Computed values

Li4ZnMnO6 [C2] by r2SCAN+U → theoretical band gap 0.46 eV
orthorhombic CrAu14Zn [Amm2, orthorhombic] by DFT-r2SCAN → theoretical band gap 0.00 eV
monoclinic Na2CdGe2S6 [Cc, monoclinic] by DFT-HSE06 → theoretical band gap 3.43 eV
AgCuSe [Cm] by r2SCAN+rVV10 → theoretical band gap 0.49 eV
trigonal V3MnGa2C2 [P3m1, trigonal] by DFT-r2SCAN → theoretical band gap 0.00 eV
orthorhombic CsLiHfS3 [Cmcm, orthorhombic] by DFT-HSE06 → theoretical band gap 2.50 eV
orthorhombic RbKHgO [Imm2, orthorhombic] by r2SCAN+rVV10 → theoretical band gap 0.83 eV
orthorhombic Y4BBr6 [Pbam, orthorhombic] by r2SCAN+rVV10 → theoretical band gap 0.00 eV
trigonal KFeMo2O8 [P-3m1, trigonal] by DFT-HSE06 → theoretical band gap 3.88 eV
cubic ZrRhZnAl [F-43m, cubic] by DFT-r2SCAN → theoretical band gap 0.00 eV
triclinic C18H32Cl2CoN12O4 [P-1, triclinic] by DFT-HSE06 → theoretical band gap 4.60 eV
orthorhombic BiSc2SbO8 [Cmmm, orthorhombic] by DFT-HSE06 → theoretical band gap 2.15 eV
rhombohedral NiMnTi2O6 [R3, rhombohedral] by r2SCAN+U → theoretical band gap 2.45 eV
cubic Rb2SrPuO6 [Fm-3m, cubic] by DFT-HSE06 → theoretical band gap 2.53 eV
CsMnScCl6 [P312] by r2SCAN+U+rVV10 → theoretical band gap 3.53 eV
monoclinic Na2MgMoO4 [P2/m, monoclinic] by DFT-HSE06 → theoretical band gap 1.48 eV
monoclinic IrS4 [P21/c, monoclinic] by DFT-HSE06 → theoretical band gap 0.00 eV
CaFe3Ti4O12 [Im-3] by DFT-HSE06 → theoretical band gap 2.02 eV
La3TiN4 [Pmn21] by DFT-HSE06 → theoretical band gap 0.00 eV
monoclinic Tl2Ti2O7 [C2/m, monoclinic] by DFT-HSE06 → theoretical band gap 3.16 eV
Y3In2Ga3O12 [Ia-3d] by DFT-HSE06 → theoretical band gap 4.56 eV; vs lab value: Y3In2Ga3O12 (Ia-3d): band gap = 4.96 eV (powder, Cr3+-doped phosphor host)
triclinic C20H19F [P-1, triclinic] by DFT-HSE06 → theoretical band gap 3.87 eV
orthorhombic LaSc4Se6 [Cmcm, orthorhombic] by DFT-HSE06 → theoretical band gap 0.00 eV
triclinic Na2Ce2TiSiO6(CO3)2 [P-1, triclinic] by DFT-HSE06 → theoretical band gap 3.17 eV